DFT results

| Formula | Space group | System | Method | Remark | Diffusion barrier in the (001) plane without zero-point correction [eV] | ZPE-corrected (001) in-plane migration barrier (ZPE from r2SCAN) [eV] |
|---|---|---|---|---|---|---|
| trigonal Ni₂Al₃ | P-3m1 | interstitial F diffusion | PBEsol on rescaled r2SCAN geometries | not checked against measurements; the barrier within one plane is at rougher settings; one hop wasn't confirmed by a DFT saddle, so a barrier may be higher; reaching this path from the most stable site may cost more | 0.91 | 0.87 |
| tetragonal NbAl₃ | I4/mmm | interstitial N diffusion | RPBE on rescaled r2SCAN geometries | not checked against measurements | 1.17 | 1.16 |
| trigonal Ta₂N | P-31m | interstitial P diffusion, host N pushed off its site and replaced by P in the relaxed initial state | RPBE on rescaled r2SCAN geometries | not checked against measurements; the lowest interstitial has a host atom off its site, which may take a high barrier to reach; in the undisturbed crystal it would dissolve less, bind to vacancies more strongly and perhaps move faster; reaching this path from the most stable site may cost more | 2.50 | 2.46 |